DFT results

When Pt on Ga's site in zinc-blende GaP in F-43m (charge +1, spin 1, about Cs symmetry) is calculated with r²SCAN on HSE06 geometries (remark: the ground state is unsure), the spin population summed over all Ga atoms is 0.26 electrons, the spin population summed over all P atoms is 1.17 electrons and the spin population summed over all Pt atoms is 0.57 electrons.
We ran r²SCAN on HSE06 geometries on a Mn-for-Ga substitution paired with a N monovacancy in hexagonal GaN (charge state +3, S = 2, approximately Cs symmetry) and found that its spin population summed over all Ga atoms is 0.12 electrons, its spin population summed over all Mn atoms is 3.78 electrons and its spin population summed over all N atoms is 0.10 electrons.
We ran PBEsol on HSE06 geometries on a Tc-for-Ga substitution in beta-Ga₂O₃ in C2/m, #12 (spin-1 defect with charge +2, at the gallium site surrounded by 6 oxygen atoms at an average of 2.00 Å, symmetry close to C1) and found that its spin population summed over all Ga atoms is 0.08 electrons, its spin population summed over all O atoms is 0.47 electrons and its spin population summed over all Tc atoms is 1.45 electrons.
We ran r²SCAN on HSE06 geometries on a Ga-for-Si substitution paired with a Ga-for-Si substitution in low quartz (SiO₂) (spin-1/2 center with charge -1 and roughly C1 symmetry) and found that its spin population summed over all Ga atoms is -0.01 electrons, its spin population summed over all O atoms is 1.01 electrons and its spin population summed over all Si atoms is 0.00 electrons.